- α-quartz SiO2(0001) with 9.7 OH per nm² before adsorption, all in geminal Si(OH)2 pairs, after taking up 2.8 HCl per nm², periodic surface cell, 1.44 nm² in area: r²SCAN+rVV10 change in vacuum level on surface modification, aligned to the potential in the slab interior 0.49 eV
- amorphous InZnO_x (In/Zn = 1/1), In atom (bonded to 5 O at 2.04 to 2.32 Å), quenched sample no. 1, free of defects: LAK on r²SCAN geometries (remark: such values missed their lab check, which had only other elements; a learned potential made the glass) C_Q(¹¹⁵In) -208 MHz
- amorphous form of InGaZnO4, O atom (bonded to 1 In, 1 Ga and 1 Zn; 3.08 Å from the defect) at an O vacancy holding one H (charge -1; as H on metal; the missing O was bonded to 2 In, 1 Ga and 1 Zn; nearest metals In at 1.6 Å, In at 2.0 Å, Zn at 2.2 Å, Ga at 3.3 Å and Ga at 3.4 Å): LAK on r²SCAN geometries (remark: such values missed their lab check; a learned potential made the glass; metals trap two of the electrons, and in HSE06 such forms are almost never as stable as charge +1) NQCC C_Q for ¹⁷O 4.41 MHz
- [ZnF4]²⁻ in aqueous solution, tetrahedral configuration, multiplicity 1: B3LYP-D4/C-PCM with 12 explicit outer waters average Zn–F bond length 1.936 Å, no. of H-bonds donated to outer H₂O 0.00, number of HOH···solute hydrogen bonds from the outer waters 9
- porous OSG (SiCOH) network of composition Si27C18O45H54 with three Si atoms for every two methyl groups, one N2 molecule, at the minimum-energy site of one simulation cell, centre 3.05 Å from the closest atom of the guest-free glass, closest contact N···H = 2.83 Å: r²SCAN+rVV10 (remark: not checked against measurements; the glass is a bond-switching model) incorporation energy relative to the isolated gas species (negative if bound) -0.18 eV, zero-point vibrational energy (ZPVE) correction to the solution energy 0.02 eV
- pristine Si(001)(2×1), band of the Si-H stretch of SiH3 bonded to Sn (one mode per cell) at the reacting site after the step SiH4(g) → SiH3* + H* (at the two atoms of one dimer (bare Si and bare Sn)), computational cell 2.4 nm² in area: rev-vdW-DF2 (remark: not checked against measurements; the product may have lower forms) surface-normal component of the infrared intensity per cell 30 km/mol
- gas-phase reaction Al(CH3CH(CH3)O)I2 → Al(CH3CHO)I2 + CH3: rev-vdW-DF2//PBE0-D3(BJ) (remark: not checked against measurements) ΔH_rxn at 298 K 349.6 kJ mol⁻¹
- pair of neutral Ni and Rh atoms in vacuum, energy: CM frame, scattering: classical, potential: repulsive part, state: lowest found: scalar-relativistic PBE0 (remark: not checked against measurements) cross section for momentum transfer at an energy of 100 eV 3.83 Å², cross section for momentum transfer at an energy of 300 eV 2.45 Å², cross section for momentum transfer at an energy of 1000 eV 1.39 Å², cross section for momentum transfer at an energy of 3000 eV 0.760 Å²